Computed values

Within SCAN, cubic GaCo$_2$Ge (Fm$\bar{3}$m) (+2.25% uniaxial strain along [111]) is found to have a magnetic moment per atom of 0.36 Bohr magnetons per atom.
Within r2SCAN+rVV10, Ba2NiN2 (I4/mmm) is found to have a magnetic moment per atom of 0.40 Bohr magnetons per atom.
IrF4 (Fdd2) (-0.5% biaxial strain in the (100) plane) was studied in HSE06, where its magnetic moment per atom equals 0.20 Bohr magnetons per atom.
Within BEEF-vdW, orthorhombic Ni$_2$Pd$_6$Fe (Fmmm) (+1.2% biaxial strain in the (001) plane) is found to have a magnetic moment per atom of 0.72 Bohr magnetons per atom.
MnHfF6 (Fm-3m) (spins parallel) was studied in r2SCAN0, where its magnetic moment per atom equals 0.62 Bohr magnetons per atom.
Within EV93, UIrSi (Pnma) (+1% biaxial strain in the (001) plane) is found to have a magnetic moment per atom of 0.45 Bohr magnetons per atom.
ZrTiCo2 (Fm-3m) (-2.4% biaxial strain in the (111) plane, other dimensions held) was studied in r²SCAN, where its magnetic moment per atom equals 0.47 Bohr magnetons per atom.
Within r2SCAN+SOC, cubic Ag$_3$V (Pm$\bar{3}$m) is found to have a magnetic moment per atom of 0.94 Bohr magnetons per atom.
tetragonal InNi$_2$Pd (P4/mmm) (-1% biaxial strain in the (001) plane) was studied in r²SCAN, where its magnetic moment per atom equals 0.21 Bohr magnetons per atom.
stannite-type CuMn2InSe4 (I-42m) (-0.5% uniaxial strain along [110]) was studied in HSE06, where its magnetic moment per atom equals 0.00 Bohr magnetons per atom.
Within HSE06, orthorhombic Fe$_5$SbAs$_3$ (Imm2) (+4.5% shear strain between [001] and [100]) is found to have a magnetic moment per atom of 1.38 Bohr magnetons per atom.
Within r²SCAN, monoclinic Mn$_2$BeMgTe$_4$ (Cm) is found to have a magnetic moment per atom of 0.00 Bohr magnetons per atom.
Within mBEEF, tetragonal Sn$_2$Mn (I4/mcm) (-1.2% biaxial strain in the (110) plane) is found to have a magnetic moment per atom of 1.13 Bohr magnetons per atom.
orthorhombic Pd$_3$Co$_3$Fe (Imm2) (at 12 GPa) was studied in r²SCAN (remark: doubtful: the cell's symmetry or starting geometry may have kept it from a lower structure), where its magnetic moment per atom equals 1.38 Bohr magnetons per atom.
monoclinic NpSi$_2$ (C2/c) was studied in PBEsol+SOC, where its magnetic moment per atom equals 0.00 Bohr magnetons per atom.
HfZr2CrC4 (C2/m) was studied in r²SCAN, where its magnetic moment per atom equals 0.24 Bohr magnetons per atom.
Within WC, rhombohedral CrCoY$_2$O$_6$ (R$\bar{3}$) is found to have a magnetic moment per atom of 0.30 Bohr magnetons per atom.
Within PBEsol, hexagonal AlCrTi$_4$N$_2$ (P$\bar{6}$m2) is found to have a magnetic moment per atom of 0.31 Bohr magnetons per atom.
orthorhombic Cr$_3$CP (Cmcm) was studied in MS-PBEl, where its magnetic moment per atom equals 0.54 Bohr magnetons per atom.
cubic Ni$_7$W (Fm$\bar{3}$m) (+1.6% uniaxial strain along [111]) was studied in LDA (VWN) (remark: doubtful), where its magnetic moment per atom equals 0.00 Bohr magnetons per atom.
Within TPSS, tetragonal NiCaO$_2$ (P4/mmm) is found to have a magnetic moment per atom of 0.13 Bohr magnetons per atom.
orthorhombic MnCrAs$_2$ (Pmn2$_1$) (+1% biaxial strain in the (100) plane) was studied in PBEsol, where its magnetic moment per atom equals 0.75 Bohr magnetons per atom.
Within TM, MnFe2Sn3 (Cmmm) (remark: doubtful) is found to have a magnetic moment per atom of 0.09 Bohr magnetons per atom.
Within WC, Rb4MoS4 (P-43m) is found to have a magnetic moment per atom of 0.22 Bohr magnetons per atom.
KTiTe2 (R3m) (on the lattice of KZrTe2) was studied in r²SCAN, where its magnetic moment per atom equals 0.25 Bohr magnetons per atom.
Within r²SCAN, orthorhombic Cr$_2$Na$_4$O$_5$ (Fddd) is found to have a magnetic moment per atom of 0.00 Bohr magnetons per atom.
Within r²SCAN, monoclinic GaCo$_4$Fe (C2/m) is found to have a magnetic moment per atom of 1.59 Bohr magnetons per atom.
Within PBEsol, D019 Fe3Ga (P63/mmc) (spins up-up-down) is found to have a magnetic moment per atom of 0.26 Bohr magnetons per atom.
tetragonal FeHgC$_4$N$_4$S$_4$ (I$\bar{4}$) was studied in vdW-DF-C09, where its magnetic moment per atom equals 0.29 Bohr magnetons per atom.
Within PBEsol, trigonal VW$_2$Se$_4$Te$_2$ (P3m1) (-3% biaxial strain in the (0001) plane) is found to have a magnetic moment per atom of 0.10 Bohr magnetons per atom.
Mg5MnS6 (C2/m) was studied in HSE12s, where its magnetic moment per atom equals 0.42 Bohr magnetons per atom.
Bi1 Fe1 Sb1 Sc3 Ti3 (P-62m, hexagonal) was studied in r²SCAN, where its magnetic moment per atom equals 0.34 Bohr magnetons per atom.